DFT results

Crystal  Symmetry  System  Theory  Remark  Formation energy from the elements [eV atom⁻¹]
Co₂GaHf₂InIr₂  I4̄  -  GGA-PBEsol  -  -0.5
strontium copper oxychloride  I4/mmm  -  GGA-PBEsol  -  -2.2
Co₂NiPtTi₂W₂  Cmmm  -  GGA-PBEsol  -  -0.2
OTa₆  C2/m  -  r²SCAN  -  -0.6
Ag2ScAlO4  P2/m  -  r²SCAN  -  -2.3
MgY2Ag  Fm-3m  -  rSCAN  doubtful: it includes the strain energy of another functional's geometry  -0.2
CuNi₃Pt₄  P4/mmm  -  MACE-MPA-0 (machine-learned potential)  -  -0.1
ordered Sn₀.₃₇₅Ge₀.₃₇₅Si₀.₂₅  R3m  -  BEEF-vdW  doubtful: it includes the strain energy of another functional's geometry  0.2
B₄Ga₃InSe₈  P3m1  -  rev-vdW-DF2  -  -0.1
Mn₃Ni₂Pd₃Pt₂  P4mm  -  LDA  doubtful: it includes the strain energy of another functional's geometry  0.1
CrMn₂  Fd3̄m  -  r²SCAN  -  0.5
AuPt₃Sn₈  R3̄  -  r²SCAN  -  -0.3
HgMgSe₃TeZn₂  Cc  -  PET-OMAD-S+D3(BJ) (machine-learned potential)  -  -0.5
GeIn₂Se₄Sn  P2/m  -  WC  doubtful: it includes the strain energy of another functional's geometry  -0.4
NbRe₃Se₆Te₂  P3m1  -  PET-OMAD-S (machine-learned potential)  doubtful: it includes the strain energy of another functional's geometry  -0.2
TaNb2MoC4  P1  P1 order  PET-MAD-S 1.6 (machine-learned potential)  -  -0.5